Simulation summary

scalar-relativistic Hartree-Fock run on isolated Sc⁰–Re⁰ atom pair, most stable electronic state found, E = 0 for the dissociated atoms (remark: not checked against measurements) finished: interatomic potential energy U(r) at r = 0.7 Å = 651.9 eV, interatomic potential energy U(r) at r = 0.8 Å = 381.2 eV, interatomic potential energy U(r) at r = 0.9 Å = 227.4 eV
rev-vdW-DF2 run on adatom of Au on free-standing monolayer MoS2 (2H) under 2% biaxial compression finished: thermodynamically stable charge state with the Fermi level at mid-gap = 0.00 e
rev-vdW-DF2//r2SCAN+rVV10 run on clean (110) surface of tungsten, inhibitor layer of pentanenitrile (bound by BuCN → C5H8N* + ½ H2), in-plane cell area 1.48 nm² (remark: r2SCAN+rVV10 missed its lab check on layers' densities and losses) finished: saturation coverage, until sites run out or further molecules gain over 2.0 eV less than the first = 2.7 molecules per nm²
ωB97M-V/C-PCM//B3LYP-D4 run on reaction between H3PO4 and Ga(OH)2(SbH2)(H2O) in aqueous solution giving P(O)(OH)2(OGa(OH)2(H2O)) and SbH3, non-ionized species at 1 mol·L⁻¹ in pure water, solvent not modeled explicitly (remark: checked against only a few measurements) finished: Gibbs free energy change for the reaction at 25 °C = -40.6 kJ mol⁻¹
HSE06 on r2SCAN+rVV10 geometries run on a free-standing (100) film of 3 cation layers cut from cubic (fluorite, Fm-3m) CeO2, bare (remark: this method missed its lab check; the k-mesh can miss a band edge) finished: ionization energy from the bulk VBM averaged over both surfaces = 8.19 eV
r2SCAN with semicore states run on amorphous In-Zn oxide (In:Zn = 1:2), O atom (bonded to 2 In and 2 Zn at 1.95 to 2.36 Å), defect-free, quenched sample 1 (remark: such values missed their lab check; a learned potential made the glass; the sign means little, as η is near 1) finished: NQCC C_Q for ¹⁷O = 1.26 MHz
HSE06 (partly with r2SCAN force constants) + T-matrix and Boltzmann transport run on wurtzite AlN, Pd replacing Al, neutral charge state, spin moment 3 μ_B, orientationally averaged (remark: the same calculation in r2SCAN missed its lab check; leaves out scattering by the defect's spin or reorientation) finished: n_defect for a 10% reduction in κ_L at 300 K = 2.4e+18 cm⁻³, n_defect for a 50% reduction in κ_L at 300 K = 5.5e+19 cm⁻³
r2SCAN+rVV10//rev-vdW-DF2 run on reaction Ir(EtCp)(chd)* → Ir(chd)* + (EtCp)* on Ir(211), chd: 1,3-cyclohexadiene (remark: this method puts whole depositions too far uphill) finished: surface reaction energy ΔE, each adsorbate in its own cell = -1.47 eV
PBEsol run on AlN (wurtzite), Ca content 8.33% and Zr content 8.33% of cation sites, (0001) film, -3% biaxial strain, one Al40Ca4Zr4N48 SQS (remark: not checked against measurements) finished: a = 3.117 Å, lattice parameter c = 5.171 Å
RPBE//r2SCAN+rVV10 run on otherwise hydrogen-terminated Si(001) 2x1 surface with rebonded SB-type steps, reaction GeH4(g) → GeH3* + H* (dissociative adsorption) at two neighbouring rebonded atoms at a step's foot (bare Ge and bare Ge), in-plane supercell area 4.73 nm² (remark: not checked against measurements) finished: energy of adsorption before reaction, with negative values for bound states = -0.06 eV, reaction energy ΔE, separated reactants → product = -1.59 eV
PBEsol run on H diffusion in fcc Ag (bulk) (remark: the same calculation in r2SCAN missed its lab check) finished: migration barrier of the interstitial H = 0.25 eV
HSE06-D3(BJ)//r2SCAN+rVV10 run on amorphous Ta2O5 with 4.7 OH/nm², reaction O-H* + HfCpCl3 → O-Hf(C5H5)Cl2* + HCl (HfCpCl3 = trichloro(cyclopentadienyl)hafnium), in-plane cell area 1.27 nm² (remark: r2SCAN+rVV10 missed its lab check on barriers; includes a surface proton's move; one patch of a glass that a learned potential made; other bonds change too; the slab has a lower form) finished: activation energy E_a referenced to the adsorbed state = 0.96 eV